crystal & symmetry & case & theory & remark & result \\
\hline
Y3Ru2Au & P4/mmm & - & HSE06 hybrid DFT & - & calculated band gap 0.0 eV \\
dreyerite (BiVO$_{4}$) & - & (1 0 0) face, 3.7 Å thick layer & HISS+SOC & - & electron affinity 3.9 eV \\
ullmannite (NiSbS) & - & - & GGA-PBEsol & - & density of states within about 0.4 eV of the Fermi level 0.455 states/eV per atom \\
HgZn$_{3}$Se$_{2}$Te$_{2}$ & P3m1 & antimony dopant on a selenium site (next to 4 Zn), 1 out of 8 & r2SCAN meta-GGA & - & substitution energy 1.9 eV \\
(1 1 0)-oriented TiNi$_{2}$Sn surface & Fm$\bar{3}$m & 4.3 Å thick layer & HSE12s+SOC & - & work function 4.4 eV \\
Ba$_{2}$CaFeO$_{6}$ & Fm$\bar{3}$m & - & GGA-PBEsol & without LO-TO splitting & top optical phonon 700 cm⁻¹ \\
CaAgO$_{2}$ & C2/m & - & SevenNet-l3i5 (machine-learned potential) & - & volume 14 Å³ per atom \\
Cu$_{2}$CoSnS$_{4}$ & I$\bar{4}$2m & lead dopant on a copper site, 1 out of 8 & GGA-PBEsol & - & substitution energy 1.2 eV \\
Mo$_{2}$Ir$_{3}$Rh$_{3}$ & P$\bar{6}$m2 & neutral nitrogen interstitial defect, 24-atom simulation cell & HISS & - & density of states within about 0.4 eV of the Fermi level 0.510 states/eV per atom \\
(10$\bar{1}$0)-oriented SrAu$_{2}$AgZn$_{2}$ surface & P$\bar{3}$m1 & 7.7 Å thick layer & DFT-LDA & doubtful: it includes the strain energy of another functional's geometry & surface energy 1.2 J/m² \\
InAl$_{3}$As$_{3}$Sb & P1 & neutral aluminum vacancy (next to 3 As and 1 Sb), 32-atom cell, chemical potentials of the pure elements & HSE06 hybrid DFT & doubtful: it includes the strain energy of another functional's geometry & defect formation energy 4.5 eV \\
Y$_{2}$GeCl$_{2}$ & R$\bar{3}$m & freestanding sheet, thickness of 3 layers & HSE12s & - & electron affinity 4.0 eV \\
HfNb3CN2 & C2 & V substituting for Nb (site 3 of 3), 1 in 15 & r2SCAN meta-GGA & - & density of states within about 0.4 eV of the Fermi level 0.394 states/eV per atom \\
Ta3Ru2Al & P4/mmm & (110) surface, 4.2 Å film & r2SCAN+SOC & - & work function 4.4 eV \\
B2 PdAl & - & bismuth dopant on a palladium site, 1 out of 16 & r2SCAN+rVV10 & doubtful & substitution energy 4.4 eV \\
KMnCl$_{3}$ & P$\bar{1}$ & chromium dopant on a manganese site, 1 out of 6 & GGA-PBEsol & - & calculated widest gap near the Fermi level 1.134 eV; calculated gap between filled and empty levels 1.134 eV \\
Ga$_{6}$AlAs$_{5}$Sb$_{2}$ & R3m & cadmium dopant on an aluminum site, 1 out of 4 & BEEF-vdW & doubtful: the moment doesn't fit the electron count, so bands are partly filled on this k-mesh & net spin moment of the cell 0.631 μB; largest spin moment on one atom 0.070 μB \\
CdIn2O4 & I41/amd & Mo substituting for Cd, 1 in 4 & DD-PBE0 & doubtful: the moment doesn't fit the electron count, so bands are partly filled on this k-mesh & calculated widest gap near the Fermi level 1.820 eV; calculated gap between filled and empty levels 0.000 eV; net spin moment of the cell 2.5 μB; largest spin moment on one atom 1.290 μB \\
MnFe7 & I4/mmm & - & MEAM (force field) & - & bulk modulus 165 GPa \\
(1 0 0)-oriented Ga$_{3}$Al$_{2}$P$_{5}$ surface & C2 & 4.3 Å thick layer & r2SCAN+D3(BJ) & - & ionization potential 5.2 eV \\
Ba$_{2}$PdCuP$_{2}$ & P$\bar{6}$m2 & neutral barium vacancy, 24-atom simulation cell & r2SCAN meta-GGA & doubtful & density of states within about 0.4 eV of the Fermi level 0.503 states/eV per atom \\
Y$_{6}$In$_{2}$N & Fm$\bar{3}$m & - & PET-OMat-S (machine-learned potential) & - & shear modulus (Hill average) 40.37 GPa; Young's modulus (Hill average) 99.37 GPa; elastic constant C11 108.8 GPa; elastic constant C12 37.86 GPa; elastic constant C44 44.04 GPa; Poisson's ratio (Hill average) 0.231 \\
MnRuIrGa & R3m & neutral ruthenium-on-gallium antisite defect, 32-atom simulation cell & r2SCAN meta-GGA & - & density of states within about 0.4 eV of the Fermi level 0.520 states/eV per atom; spin polarisation near the Fermi level 4.51 %; net spin moment of the cell 1.917 μB; largest spin moment on one atom 3.611 μB \\
Cu$_{11}$Sb$_{3}$ & Pm & neutral antimony vacancy (site 1 of 3), Cu-rich environment, 28 atoms per supercell & r2SCAN+SOC & doubtful: it includes the strain energy of another functional's geometry & defect formation energy 1.6 eV \\